HfCl4/a-SiO2 (4.1 F nm⁻²), coverage 0.69 × 10¹⁴ cm⁻², molecular state; RPA@PBEsol//r2SCAN+rVV10 (remark: not checked against measurements; one small patch, and a learned potential made the glass; the surface is metastable, as it has a lower form); energy of adsorption, negative when adsorption is favorable -0.42 eV
SiI4 adsorbed on the Ni/Si termination of NiSi(111); RPBE//rev-vdW-DF2 (remark: the same calculation in rev-vdW-DF2 missed its lab check; some starts fell apart, so it may be short-lived); Ead (negative = bound) 0.30 eV; formation energy w.r.t. HI(g) + SiH4(g) + H2(g) -2.02 eV
chlorine adatom on GaN(10-10) functionalized with one NH2 group at each top-layer gallium and one hydrogen atom at each top-layer nitrogen, adsorbate density 1.01 nm^-2; RPBE-D3//r2SCAN+rVV10 (remark: not checked against measurements); energy of adsorption, negative when adsorption is favorable -1.59 eV; E(adsorbate/surface) − E(surface) − ½E(Cl2) -0.29 eV
CH3NH2 adsorbed on the Al/Rh termination of RhAl(110); r2SCAN+rVV10//rev-vdW-DF2 (remark: the same calculation in rev-vdW-DF2 missed its lab check); Ead (negative = bound) -1.15 eV; formation energy w.r.t. CH4(g) + NH3(g) + H2(g) 0.00 eV
pyridine adsorbed on bare Si(100), with buckled dimers (p(2×2)), coverage 0.85 × 10¹⁴ cm⁻², molecular state; RPA+rSE@PBEsol//r2SCAN+rVV10 (remark: the same calculation in CCSD(T)-corrected RPA+rSE missed its lab check); energy of adsorption, negative when adsorption is favorable -1.89 eV
BCl3 adsorbed on W(110); rev-vdW-DF2 (remark: this method missed its lab check); Ead (negative = bound) -2.10 eV; formation energy w.r.t. HCl(g) + BH3(g) + H2(g) -4.51 eV
RuO4 on Ir(111) bearing a (2×2) quarter layer of O at fcc sites, coverage 0.98 × 10¹⁴ cm⁻², molecular state; r2SCAN+rVV10 (remark: not checked against measurements; a bond of the surface opens); energy of adsorption, negative when adsorption is favorable -2.50 eV
Si2H6 adsorbed on Si-terminated tetragonal MoSi2(112) precovered with 4.0 N(CH3)2 per nm², in-plane cell area 1.24 nm²; RPBE//rev-vdW-DF2 (remark: the same calculation in rev-vdW-DF2 missed its lab check on clean surfaces); Ead (negative = bound) 0.23 eV; change in adsorption energy relative to the clean surface (positive = weaker binding) 0.02 eV
adsorbed SiH4 on Si-terminated C54-TiSi2(111); RPBE//rev-vdW-DF2 (remark: the same calculation in rev-vdW-DF2 missed its lab check; a pose with a barely broken bond is lower; some starts fell apart, so it may be short-lived); Ead (negative = bound) 0.10 eV
HfI4 adsorbed at the bare (001) face of β-Mo2N, coverage 0.69 × 10¹⁴ cm⁻², molecular state; vdW-DF2 (remark: the same calculation in r2SCAN+rVV10 missed its lab check; the surface is metastable, as it has a lower form); energy of adsorption, negative when adsorption is favorable -3.09 eV
Co2(CO)8 adsorbed on hydroxylated α-Al2O3(0001) with 15.3 × 10¹⁴ bridging OH per cm², coverage 0.73 × 10¹⁴ cm⁻², molecular state; HSE06-D3//r2SCAN+rVV10 (remark: not checked against measurements); energy of adsorption, negative when adsorption is favorable -0.71 eV
EtCpH adsorbed on Si-terminated NiSi2(111), EtCpH: 1-ethylcyclopentadiene; rev-vdW-DF2 (remark: this method missed its lab check); Ead (negative = bound) -1.46 eV; formation energy with CH4(g) and H2(g) as reference states 5.65 eV
SiH3F adsorbate on NbSi2(10-12), Si-terminated; r2SCAN+rVV10//rev-vdW-DF2 (remark: the same calculation in rev-vdW-DF2 missed its lab check; some starts fell apart, so it may be short-lived); Ead (negative = bound) -1.09 eV; formation energy w.r.t. HF(g) + SiH4(g) + H2(g) -2.24 eV
ZnMe2 adsorbed on hydroxylated wurtzite ZnO(10-10), with 3.0 terminal OH, 3.0 bridging OH and 3.0 H2O per nm², coverage 0.75 × 10¹⁴ cm⁻², molecular state; rev-vdW-DF2//r2SCAN+rVV10 (remark: not checked against measurements); energy of adsorption, negative when adsorption is favorable -0.35 eV
Mo(NMe2)4 adsorbed on amorphous HfO2 with 6.7 OH per nm², coverage 0.84 × 10¹⁴ cm⁻², molecular state; RPBE-D3//r2SCAN+rVV10 (remark: not checked against measurements; one small patch, and a learned potential made the glass; at best metastable, as a reacted form is lower in r2SCAN+rVV10); energy of adsorption, negative when adsorption is favorable -0.97 eV
clean NiAl(110) with adsorbed HI, coverage 1.08 × 10¹⁴ cm⁻², molecular state; RPBE (remark: the same calculation in r2SCAN+rVV10 missed its lab check; at best metastable, as a reacted form is lower in r2SCAN+rVV10); energy of adsorption, negative when adsorption is favorable -0.03 eV
Cl2 adsorbed on the (0001) face of β-Si3N4 carrying 6.0 × 10¹⁴ cm⁻² NH2 and 6.0 × 10¹⁴ cm⁻² NH, coverage 0.67 × 10¹⁴ cm⁻², molecular state; rev-vdW-DF2//r2SCAN+rVV10 (remark: not checked against measurements); energy of adsorption, negative when adsorption is favorable -0.72 eV
Co(CO)4 adsorbed on the Co/Si termination of CoSi2(110); RPBE//rev-vdW-DF2 (remark: the same calculation in rev-vdW-DF2 missed its lab check; a pose with a barely broken bond is lower; some starts fell apart, so it may be short-lived); Ead (negative = bound) -0.40 eV; E_f (vs. Co(s), CH4(g), H2O(g), H2(g)) 8.28 eV
N2 adsorbed on Si0.5Ge0.5(100), with OH on each dimer's Si and H on its Ge, on alternate sides of the row, coverage 0.82 per nm², intact; r2SCAN+rVV10 (remark: not checked against measurements; one random arrangement of the alloy); energy of adsorption, negative when adsorption is favorable -0.15 eV
AlHF2 adsorbed on Al-terminated Al3Ta(110); RPBE//rev-vdW-DF2 (remark: the same calculation in rev-vdW-DF2 missed its lab check); Ead (negative = bound) -1.55 eV; formation energy with Al(s), HF(g) and H2(g) as reference states -3.63 eV
H2S on a fluorinated rutile SnO2(110) slab with 4.7 terminal and 4.7 bridging F per square nanometre, coverage 0.78 × 10¹⁴ cm⁻², molecular state; RPA+rSE@PBEsol//r2SCAN+rVV10 (remark: not checked against measurements; probably bound too strongly, as single excitations are large; depends on the slab's thickness); energy of adsorption, negative when adsorption is favorable -0.86 eV
SnCl4 adsorbed on hydroxylated anatase TiO2(001), with 4.7 terminal OH per nm², coverage 0.78 per nm², intact; RPBE-D3//r2SCAN+rVV10 (remark: not checked against measurements; the real surface's reconstruction is left out); energy of adsorption, negative when adsorption is favorable -0.59 eV
XeF2 adsorbed on single-layer WSe2 without a substrate, coverage 0.66 × 10¹⁴ cm⁻², molecular state; r2SCAN+rVV10 (remark: not checked against measurements); energy of adsorption, negative when adsorption is favorable -0.28 eV
SiCl2 adsorbed on single-layer MoS2 without a substrate, coverage 0.72 × 10¹⁴ cm⁻², molecular state; r2SCAN+rVV10 (remark: not checked against measurements); energy of adsorption, negative when adsorption is favorable -0.51 eV
BuSH adsorbed on bare Cu2O(111), coverage 0.81 × 10¹⁴ cm⁻², molecular state; HSE06-D3//r2SCAN+rVV10 (remark: not checked against measurements); energy of adsorption, negative when adsorption is favorable -2.00 eV
SiH4-adsorbed slab of hydroxylated β-Ga2O3(010) with 5.8 terminal OH and 5.8 bridging OH per nm², coverage 0.73 × 10¹⁴ cm⁻², molecular state; r2SCAN+rVV10 (remark: not checked against measurements); energy of adsorption, negative when adsorption is favorable -0.35 eV
Ti(NMe2)4 adsorbed on bare amorphous InGaZnO4, coverage 0.86 × 10¹⁴ cm⁻², molecular state; ωB97M-V//r2SCAN+rVV10 (remark: not checked against measurements; one small patch, and a learned potential made the glass; at best metastable, as a reacted form is lower in r2SCAN+rVV10); energy of adsorption, negative when adsorption is favorable -3.51 eV
NH3 adsorbed on the Mo(110) surface precovered with 2.9 × 10^14 (CH3)3CN/cm², in-plane cell area 1.75 nm²; r2SCAN+rVV10//rev-vdW-DF2 (remark: the same calculation in rev-vdW-DF2 missed its lab check on clean surfaces); Ead (negative = bound) -0.88 eV
WCl3/t-WSi2(112) (Si-terminated); rev-vdW-DF2 (remark: this method missed its lab check); Ead (negative = bound) -5.31 eV; formation energy with W(s), HCl(g) and H2(g) as reference states -3.34 eV
Si2Cl6 adsorbed on Si-terminated PtSi(011) (axes b < a < c); RPBE//rev-vdW-DF2 (remark: the same calculation in rev-vdW-DF2 missed its lab check); Ead (negative = bound) 0.34 eV; formation energy w.r.t. HCl(g) + SiH4(g) + H2(g) -3.67 eV
CH2CHCHO(ads) on Ni(111); rev-vdW-DF2 (remark: this method missed its lab check); Ead (negative = bound) -1.84 eV; formation energy w.r.t. CH4(g) + H2O(g) + H2(g) 2.75 eV
Al(C2H5)2F adsorbate on RuAl(100), Al-terminated; RPBE//rev-vdW-DF2 (remark: the same calculation in rev-vdW-DF2 missed its lab check); Ead (negative = bound) -1.01 eV; E_f (vs. Al(s), CH4(g), HF(g), H2(g)) 0.92 eV